{"compound": "rock-salt GaN", "method": "DFT (PBE)", "remark": "doubtful: it includes the strain energy of another functional's geometry", "relative energy vs. the wurtzite polymorph [meV/atom]": 478.7}